1. VFe4AlSi2 (space group R-3m), (10-11) surface, ending in half a plane of Al over Fe: r²SCAN tensile surface stress averaged over directions 2.8 N/m
2. Mg2P2Se6 (space group R-3), Cl_{Se}, in the growth limit that most favours this defect: r2SCAN+rVV10 with HSE06 band edges formation energy with Fermi level at valence band top (charge +1) 0.34 eV, formation energy with Fermi level at valence band top (charge 0) 1.39 eV, formation energy with Fermi level at valence band top (charge -1) 2.75 eV
3. CuInMg2S4 (space group I-42m), (110) slab, CuInS2-terminated, with S beneath, from the bulk band edges: r²SCAN ionization potential 5.7 eV
4. Cu2In2S5Zn (space group Cm), V_{In}, Wyckoff position 2a at (0.8, 0, 0.82), chemical potentials most favourable to the defect: r2SCAN with HSE06 band edges (remark: further charges may be stable) formation energy with Fermi level at valence band top (charge -2) 2.65 eV, formation energy with Fermi level at valence band top (charge -3) 3.45 eV